First-principles data

According to r2SCAN+rVV10, a Cl atom (in Cl3Hf; bonded to Hf) of the adsorbed product of the step O-H* + HfCl4 → O-HfCl3* + HCl on ZrO2(-111) (monoclinic, hydroxylated, bridging OH at 4.5 nm⁻²) (adsorption density 0.75 nm⁻²) (remark: the product may have lower forms) has a d_Cl-Hf of 2.38 angstrom and a vertical distance above the highest heavy atom of the adsorbate-free surface of 2.7 angstrom.
At the r2SCAN+rVV10 level, a Cl atom (in Cl2Hf; bonded to Hf, and to Hf of the surface) of the adsorbed product of the step HfCl3* → HfCl2* + Cl* (earlier: HfCl4 dissociates at its bond to Cl) on clean monoclinic HfO2(-111) surface (adsorption density 0.76 nm⁻²) (remark: the product may have lower forms) shows a d_Cl-Hf of 2.53 angstrom, an interatomic distance of the Cl-Hf bond (adsorbate to substrate) of 2.70 angstrom and a vertical distance above the highest heavy atom of the adsorbate-free surface of 1.5 angstrom.
At the r2SCAN+rVV10 level, a Cl atom (in C4H9Cl2HfO; bonded to Hf; one of 2 alike) of the adsorbed product of the step O-HfCl3* + tBuOH → O-HfCl2(OtBu)* + HCl (earlier: HfCl4 binds at O-H and loses Cl as HCl) on α-cristobalite SiO2(101) with 4.9 single silanols per nm² (coverage 0.61 per nm²) (remark: the product may have lower forms) shows a d_Cl-Hf of 2.35 angstrom and a vertical distance above the highest heavy atom of the adsorbate-free surface of 2.9 angstrom.
At the r2SCAN+rVV10 level, a Cl atom (bonded to Hf, and to Ta of the surface; one of 4 alike) of intact adsorbed HfCl4 on clean, distorted cubic TaN(100) surface (adsorption density 0.65 nm⁻²) (remark: the thin slab distorts; the surface is metastable, as it has a lower form) shows a d_Cl-Hf of 2.51 angstrom, an interatomic distance of the Cl-Ta bond (adsorbate to substrate) of 2.58 angstrom and a vertical distance above the highest heavy atom of the adsorbate-free surface of 1.9 angstrom.